c-indium oxide, (Zr_In + Oᵢ) complex, charge -1, on the In site with 6 O at 2.13 to 2.23 Å, atom: O with 1 Zr at 2.02 Å, 3 In at 2.14 to 2.40 Å and 4 O at 2.47 to 2.59 Å, part of the defect; HSE06 ΔSCF on r²SCAN geometries (remark: such values missed their lab check); O 1s core-level shift relative to the perfect crystal: -1.47 eV
a-In-Ga-O (cation ratio In:Ga = 1:1), O atom (neighbours Ga at 1.88 Å (which has 4 O), In at 2.10 Å (6 O), In at 2.13 Å (4 O); 3.15 Å from the defect) at an O vacancy holding one H (charge -1; as H on metal; the missing O was bonded to 2 In and 2 Ga; nearest metals Ga at 2.3 Å, In at 2.3 Å, Ga at 2.5 Å, In at 2.7 Å and Ga at 2.8 Å); LAK ΔSCF on r²SCAN geometries (remark: not checked against measurements; a learned potential made the glass; it may ionize in a larger cell; metals trap two of the electrons, and in HSE06 such forms are almost never as stable as charge +1; without the cell's charged background, about 0.2 eV higher per unit of positive charge); O 1s chemical shift in binding energy, referenced to the average of all O sites in the defect-free film: -0.88 eV
amorphous 10:1:1 indium-gallium-zinc oxide, O atom (neighbours Zn at 2.12 Å (which has 4 O), In at 2.15 Å (5 O), In at 2.15 Å (6 O), In at 2.18 Å (5 O)), sample 7, generated by quenching, no defect introduced; HSE06 ΔSCF on r²SCAN geometries (remark: not checked against measurements; a learned potential made the glass); O 1s chemical shift in binding energy, referenced to the average of all O sites in the defect-free film: 0.33 eV
amorphous Al₂O₃ on an amorphous InGaZn₄O₇ substrate, added O atom (bonded to 2 Al at 1.80 to 1.86 Å and 1 Ga at 2.02 Å; 0.6 Å into the amorphous Al2O3 from the interface) at interstitial O (charge -2; 0.6 Å into the amorphous Al2O3 from the interface) in a stack; r²SCAN ΔSCF on HSE06 geometries (remark: atoms' shifts narrowly missed their lab check; one small model of the interface; includes a wider rearrangement of the stack); EB − ⟨EB⟩ for O 1s (average taken inside the amorphous Al₂O₃ without the defect): -1.64 eV